Calculated properties

At the PBEsol on HSE06 geometries level, substitutional lanthanum on the hafnium site paired with substitutional magnesium on the hafnium site (LaHf–MgHf) in o-hafnium oxide in Pca21 (charge 0, spin 1/2, about C1 symmetry, nucleus: O with 3 Hf at 2.05 to 2.24 Å, 2.48 Å from the atom with the most spin) (remark: the electron may be partly the host's own) shows an isotropic ¹⁷O hyperfine coupling a of -16.1 MHz, an axial ¹⁷O hyperfine coupling b (A∥ = a + 2b) of -25.9 MHz, a quadrupole coupling eQVzz/h of ¹⁷O of 2.03 MHz and a net spin on the atom (in its Voronoi cell) of 0.165 electrons.